ωB97M-V/C-PCM//B3LYP-D4 gives the aqueous SiF3-OSi(OH)F2 + HF + H3O⁺ reaction (Si–O cleavage, SiO2 cluster model) (reactants plus 3 explicit H2O, preformed etchant complex conc. 1 M, associative mechanism) (remark: this method missed its lab check) a largest free energy barrier at 25 °C measured from the reactants or any preceding minimum of 57.7 kJ/mol and a log₁₀(k_TST/s⁻¹) per bond (25 °C, [preassociated etchant] = 1 M) of 2.7.
PBE0-D3(BJ)/SMD//B3LYP-D4 gives B–O bond scission via acidic hydrolysis with H3O⁺(aq) in the B(OH)2–OSi(OH)3 cluster model of borosilicate glass (plus 3 explicit H2O, etchant conc. 1 M, proceeding associatively on a path other than the lowest found) (remark: this method missed its lab check; probably too high, as the hydronium must stay beside the bond) a largest free energy barrier at 25 °C measured from the reactants or any preceding minimum of 68.3 kJ/mol.
LC-ωPBE-D3(BJ)/SMD//B3LYP-D4 predicts that Si–O bond cleavage in Si(OH)3-OSi(OH)3 (a cluster model of SiO2) by F⁻ in aqueous solution (associative pathway, 4 additional explicit waters, etchant concentration 1 mol/L) (remark: this method missed its lab check) has a largest free energy barrier at 25 °C measured from the reactants or any preceding minimum of 64.1 kJ/mol and a log10(k_Eyring/s⁻¹) per bond at 25 °C with 1 mol/L etchant of 1.6.
ωB97M-V/SMD//B3LYP-D4 predicts that the Ga-Sb hydrolysis step in acidic wet etching of GaSb (modeled by the Ga(OH)2(H2O)-SbH2 cluster) with aqueous H3O⁺ (with 3 extra water molecules treated explicitly, 1 mol L⁻¹ etchant, via hydrolysis) (remark: this method missed its lab check; the metal has fewer neighbors than in many solids, so may react far more easily than its film; the metal may hold too few waters; ωB97M-V's barriers on metals are below measured ones) has a largest free energy barrier at 25 °C measured from the reactants or any preceding minimum of 97.4 kJ/mol and a log10(k_Eyring/s⁻¹) per bond at 25 °C with 1 mol/L etchant of -4.3.
ωB97M-V/SMD//B3LYP-D4 predicts that the aqueous oxidation of the Si-Si bond of Si(OH)-Si across the dimer of a nine-atom cage cut from Si(100) and capped with H (a cluster model of silicon) by peracetic acid (microsolvated by 3 additional H2O, c(etchant) = 1 mol/L, oxidation in multiple steps) (remark: this method missed its lab check) has a largest free energy barrier at 25 °C measured from the reactants or any preceding minimum of 77.6 kJ/mol, a log10(k_Eyring/s⁻¹) per bond at 25 °C with 1 mol/L etchant of -0.8 and a log_10 of the second-order transition-state theory rate constant per bond in M⁻¹ s⁻¹ (25 °C, dilute limit) of -0.8.
LC-ωPBE-D3(BJ)/SMD//B3LYP-D4 predicts that the aqueous Si(OH)F2-OSiH3 + HF + H3O⁺ reaction (Si–O cleavage, SiO2 cluster model) (reactants plus 3 explicit H2O, preformed etchant complex conc. 1 M, associative mechanism) (remark: this method missed its lab check) has a largest free energy barrier at 25 °C measured from the reactants or any preceding minimum of 53.3 kJ/mol and a log₁₀(k_TST/s⁻¹) per bond (25 °C, [preassociated etchant] = 1 M) of 3.5.
LC-ωPBE-D3(BJ)/SMD//B3LYP-D4 predicts that OH⁻-induced Si–Si bond breaking in SiH(OSiH3)(SiH3)–SiH3 in water (cluster model for native silicon oxide) (associative pathway, 3 additional explicit waters, etchant concentration 1 mol/L) (remark: this method missed its lab check; rough, as its top isn't a saddle) has a largest free energy barrier at 25 °C measured from the reactants or any preceding minimum of 38.1 kJ/mol and a log10(k_Eyring/s⁻¹) per bond at 25 °C with 1 mol/L etchant of 6.1.
r2SCAN-D4/SMD//B3LYP-D4 gives the aqueous-phase reaction of HF, aided by H3O⁺, with the silicon nitride model compound Si(NHSiH3)(OH)2-NHSiH3 to break the Si–N bond (3 additional explicit water molecules, 1 M preassociated etchant, alternative associative pathway, not the lowest path found) (remark: this method missed its lab check; rough, as a constrained structure stands in for a saddle; ωB97M-V's Si-N barriers are far below those from measured etch rates) a largest free energy barrier at 25 °C measured from the reactants or any preceding minimum of 32.5 kJ/mol.
LC-ωPBE-D3(BJ)/SMD//B3LYP-D4 gives the aqueous cleavage of the Si-C bond of Si(OH)3-CH2OH (a cluster model of a low-k film, as made or after a plasma) by acid hydrolysis with H3O⁺ (plus 3 explicit H2O, etchant conc. 1 M, proceeding associatively on a path other than the lowest found) (remark: this method missed its lab check; probably too high, as the hydronium must stay beside the bond) a largest free energy barrier at 25 °C measured from the reactants or any preceding minimum of 209.0 kJ/mol.
PBE0-D3(BJ)/SMD//B3LYP-D4 predicts that the aqueous cleavage of the Si-H bond of SiH-H on an edge of a ten-atom cage cut from silicon and capped with H, as on a (100) face (a cluster model of silicon) by F⁻ (3 further explicit waters, etchant at 1 mol/L, associative path) (remark: this method missed its lab check) has a largest free energy barrier at 25 °C measured from the reactants or any preceding minimum of 113.4 kJ/mol and a log10(k_Eyring/s⁻¹) per bond at 25 °C with 1 mol/L etchant of -7.1.
ωB97M-V/SMD//B3LYP-D4 predicts that Si–Si bond cleavage in the silicon cluster model SiH2(SiH3)-SiH3 by HF2⁻ in the presence of NH4⁺ in aqueous solution (3 extra explicit H2O, preassociated etchant at 1 mol/L, alternative to the lowest path found, direct route, no adduct) (remark: this method missed its lab check) has a largest free energy barrier at 25 °C measured from the reactants or any preceding minimum of 104.1 kJ/mol.
PBE0-D3(BJ)/SMD//B3LYP-D4 gives OH⁻-induced rupture of the Si–C bond of Si(OH)3-CH2SiH3 (a molecular model of SiC or SiCO) in aqueous media (associative pathway, 4 additional explicit waters, etchant concentration 1 mol/L) (remark: this method missed its lab check; B3LYP-D4 and ωB97M-V disagree, so the saddle may be misplaced) a largest free energy barrier at 25 °C measured from the reactants or any preceding minimum of 108.1 kJ/mol and a log10(k_Eyring/s⁻¹) per bond at 25 °C with 1 mol/L etchant of -6.1.
ωB97M-V/C-PCM//B3LYP-D4 gives Si-Si scission by HCl(aq) (Si model cluster: Si(OH)3-SiH3) (direct reaction with 1 M pre-associated etchant without forming an adduct, 3 extra explicit solvent waters) (remark: this method missed its lab check) a largest free energy barrier at 25 °C measured from the reactants or any preceding minimum of 126.3 kJ/mol and a log₁₀(k_TST/s⁻¹) per bond (25 °C, [preassociated etchant] = 1 M) of -9.3.
ωB97M-V/SMD//B3LYP-D4 gives the aqueous cleavage of the Si-C bond of SiF3-CH(SiH3)2 (a cluster model of SiC or SiCO) by acid hydrolysis with H3O⁺ (3 further explicit waters, etchant at 1 mol/L, associative path) (remark: this method missed its lab check; probably too high, as the hydronium must stay beside the bond) a largest free energy barrier at 25 °C measured from the reactants or any preceding minimum of 187.0 kJ/mol, a log10(k_Eyring/s⁻¹) per bond at 25 °C with 1 mol/L etchant of -20.0 and a log_10 of the second-order transition-state theory rate constant per bond in M⁻¹ s⁻¹ (25 °C, dilute limit) of -20.0.
PBE0-D3(BJ)/SMD//B3LYP-D4 gives the aqueous cleavage of the Si-N bond of Si(NH2)2(OH)-NH2 (a cluster model of silicon nitride) by water (helped by H3PO4) (3 further explicit waters, etchant at 1 mol/L, a second alternative to the lowest path found, associative path) (remark: this method missed its lab check; ωB97M-V's Si-N barriers are far below those from measured etch rates) a largest free energy barrier at 25 °C measured from the reactants or any preceding minimum of 35.6 kJ/mol.
PBE0-D3(BJ)/SMD//B3LYP-D4 predicts that the HF2⁻-induced cleavage in water of the Si-Cl bond of Si(OSiH3)2(OH)-Cl (a model cluster for SiO2 containing Cl residues) (plus 3 explicit H2O, etchant conc. 1 M, proceeding associatively on a path other than the lowest found) (remark: this method missed its lab check) has a largest free energy barrier at 25 °C measured from the reactants or any preceding minimum of 43.6 kJ/mol.
DLPNO-CCSD(T)/CBS//B3LYP-D4 plus ωB97M-V/SMD solvation predicts that aqueous-phase scission of the silicon–oxygen bond in Si(OSiH3)2(OH)-OSiH3 (a molecular model for SiO2) by the HF2⁻ ion (associative pathway, 3 additional explicit waters, etchant concentration 1 mol/L) (remark: this method missed its lab check) has a largest free energy barrier at 25 °C measured from the reactants or any preceding minimum of 58.2 kJ/mol and a log10(k_Eyring/s⁻¹) per bond at 25 °C with 1 mol/L etchant of 2.6.
PBE0-D3(BJ)/SMD//B3LYP-D4 gives the HCl-mediated splitting of the Hf–O bond in the HfF3-OSi(OH)3 cluster model of hafnium silicate in aqueous media (3 additional explicit water molecules, 1 M pre-associated etchant, alternative to the lowest pathway found, incoming group binds to the metal first) (remark: this method missed its lab check; the metal has fewer neighbors than in many solids, so may react far more easily than its film; the metal may hold too few waters; ωB97M-V's barriers on metals are below measured ones; forms with a further bridge, which can be much lower, were left out) a largest free energy barrier at 25 °C measured from the reactants or any preceding minimum of 35.4 kJ/mol.
ωB97M-V/C-PCM//B3LYP-D4 predicts that the cleavage of the B–O bond in the borosilicate glass model cluster B(OH)F-OSi(OH)3 by aqueous H3PO4 (plus 3 explicit H2O, etchant conc. 1 M, proceeding associatively on a path other than the lowest found) (remark: this method missed its lab check) has a largest free energy barrier at 25 °C measured from the reactants or any preceding minimum of 46.0 kJ/mol.
LC-ωPBE-D3(BJ)/SMD//B3LYP-D4 predicts that the aqueous-phase attack of the HF2⁻ ion that cleaves the Si–N bond of SiF3-N(SiH3)2 (a cluster representing silicon nitride) (associative pathway, 3 additional explicit waters, etchant concentration 1 mol/L) (remark: this method missed its lab check; ωB97M-V's Si-N barriers are far below those from measured etch rates) has a largest free energy barrier at 25 °C measured from the reactants or any preceding minimum of 33.4 kJ/mol and a log10(k_Eyring/s⁻¹) per bond at 25 °C with 1 mol/L etchant of 6.9.
PBE0-D3(BJ)/SMD//B3LYP-D4 gives the aqueous cleavage of the Hf-O bond of HfF3-OSi(OH)3 (a cluster model of a silicate of Hf) by acid hydrolysis with H3O⁺ (3 further explicit waters, etchant at 1 mol/L, hydrolysis) (remark: this method missed its lab check; the metal has fewer neighbors than in many solids, so may react far more easily than its film; the metal may hold too few waters; ωB97M-V's barriers on metals are below measured ones; forms with a further bridge, which can be much lower, were left out) a largest free energy barrier at 25 °C measured from the reactants or any preceding minimum of 36.2 kJ/mol and a log10(k_Eyring/s⁻¹) per bond at 25 °C with 1 mol/L etchant of 6.5.
PBE0-D3(BJ)/SMD//B3LYP-D4 predicts that Si–Ge bond cleavage in SiH2(OH)-Ge(SiH3)3 (a cluster model of SiGe) by F⁻ in aqueous solution (associative pathway, 3 additional explicit waters, etchant concentration 1 mol/L) (remark: this method missed its lab check; ωB97M-V's barriers for Ge and SiGe are far above those from measured etch rates) has a largest free energy barrier at 25 °C measured from the reactants or any preceding minimum of 48.5 kJ/mol and a log10(k_Eyring/s⁻¹) per bond at 25 °C with 1 mol/L etchant of 4.3.
LC-ωPBE-D3(BJ)/SMD//B3LYP-D4 gives the aqueous cleavage of the Ge-O bond of Ge(OH)3-OSiH3 (a cluster model of SiGe's oxide) by NH2OH (by its O) (3 further explicit waters, etchant at 1 mol/L, an alternative to the lowest path found, associative path) (remark: this method missed its lab check) a largest free energy barrier at 25 °C measured from the reactants or any preceding minimum of 64.0 kJ/mol.
ωB97M-V/C-PCM//B3LYP-D4 predicts that the aqueous oxidation of the Si-Ge bond of SiH2(GeH3)-GeH3 (a cluster model of SiGe) by peracetic acid with HF (extra explicit H2O: 3, etchant: 1 M and preassociated, oxidation: single-step) (remark: this method missed its lab check; ωB97M-V's barriers for Ge and SiGe are far above those from measured etch rates) has a largest free energy barrier at 25 °C measured from the reactants or any preceding minimum of 129.3 kJ/mol and a log₁₀(k_TST/s⁻¹) per bond (25 °C, [preassociated etchant] = 1 M) of -9.9.
PBE0-D3(BJ)/SMD//B3LYP-D4 gives the rupture of the silicon–silicon bond in a Si(SiH3)(OH)2-SiH3 cluster representing silicon by HO2⁻ in aqueous medium without loss of the oxygen–oxygen bond (associative pathway, 3 additional explicit waters, etchant concentration 1 mol/L) (remark: this method missed its lab check) a largest free energy barrier at 25 °C measured from the reactants or any preceding minimum of 39.6 kJ/mol and a log10(k_Eyring/s⁻¹) per bond at 25 °C with 1 mol/L etchant of 5.8.
r2SCAN-D4/SMD//B3LYP-D4 gives the hydrolytic scission of the Si–N linkage of Si(NH2)2F-NHSiH3, a molecular model of silicon nitride, facilitated by F⁻ in aqueous medium (3 additional H2O treated explicitly, etchant at 1 mol dm⁻³, associative route as a second alternative to the lowest found) (remark: this method missed its lab check; ωB97M-V's Si-N barriers are far below those from measured etch rates) a largest free energy barrier at 25 °C measured from the reactants or any preceding minimum of 63.6 kJ/mol.
ωB97M-V/C-PCM//B3LYP-D4 gives cleavage of the Sn–O bond by the oxygen atom of NH2OH in a Sn(OH)3-OSn(OH)3 cluster representing SnO2 in water (alternative path (not the lowest found) with the incoming ligand adding to the metal first, 3 extra explicit waters, 1 M etchant) (remark: this method missed its lab check; the metal has fewer neighbors than in many solids, so may react far more easily than its film; the metal may hold too few waters; ωB97M-V's barriers on metals are below measured ones; forms with a further bridge, which can be much lower, were left out) a largest free energy barrier at 25 °C measured from the reactants or any preceding minimum of 72.1 kJ/mol.
LC-ωPBE-D3(BJ)/SMD//B3LYP-D4 predicts that the aqueous cleavage of the Si-N bond of Si(OSi(OH)3)(OH)2-NHSiH3 (a cluster model of nitride with silica on it) by OH⁻ (associative pathway, 3 additional explicit waters, etchant concentration 1 mol/L) (remark: this method missed its lab check; ωB97M-V's Si-N barriers are far below those from measured etch rates) has a largest free energy barrier at 25 °C measured from the reactants or any preceding minimum of 59.4 kJ/mol and a log10(k_Eyring/s⁻¹) per bond at 25 °C with 1 mol/L etchant of 2.4.
PBE0-D3(BJ)/SMD//B3LYP-D4 gives neutral Si–N hydrolysis of Si(NHSiH3)(OH)2-NHSiH3 (Si3N4 cluster model) in water (3 additional explicit water molecules, pure water, associative mechanism) (remark: this method missed its lab check; ωB97M-V's Si-N barriers are far below those from measured etch rates) a largest free energy barrier at 25 °C measured from the reactants or any preceding minimum of 86.2 kJ/mol and a log10 of the pseudo-first-order Eyring rate constant per bond in s⁻¹ at 25 °C in pure water of -2.3.
PBE0-D3(BJ)/SMD//B3LYP-D4 gives the HF-facilitated reaction of water with Si(SiH3)2(OH)-SiH3 (a silicon cluster model) that breaks the Si–Si bond in aqueous solution (associative pathway, 3 additional explicit waters, etchant concentration 1 mol/L) (remark: this method missed its lab check) a largest free energy barrier at 25 °C measured from the reactants or any preceding minimum of 126.8 kJ/mol and a log10(k_Eyring/s⁻¹) per bond at 25 °C with 1 mol/L etchant of -9.4.
DLPNO-CCSD(T)/CBS//B3LYP-D4 plus ωB97M-V/SMD solvation gives the aqueous cleavage of the Si-Si bond of SiH2(OH)-SiH2CH3 (a cluster model of carbon-doped silicon) by HF2⁻ (associative pathway, 3 additional explicit waters, etchant concentration 1 mol/L) (remark: this method missed its lab check) a largest free energy barrier at 25 °C measured from the reactants or any preceding minimum of 99.6 kJ/mol and a log10(k_Eyring/s⁻¹) per bond at 25 °C with 1 mol/L etchant of -4.7.
LC-ωPBE-D3(BJ)/SMD//B3LYP-D4 predicts that Si–Ge bond oxidation by peracetic acid in water (Si(GeH3)(OH)2–GeH3 cluster model of SiGe) (microsolvated by 3 additional H2O, c(etchant) = 1 mol/L, oxidation in multiple steps) (remark: this method missed its lab check; ωB97M-V's barriers for Ge and SiGe are far above those from measured etch rates) has a largest free energy barrier at 25 °C measured from the reactants or any preceding minimum of 85.7 kJ/mol and a log10(k_Eyring/s⁻¹) per bond at 25 °C with 1 mol/L etchant of -2.2.